First-principles data

When Si: silicon with 2 Si removed, in charge state +1, structure 5427f2 is calculated with PBEsol, the energy change from the start is -1.27 eV.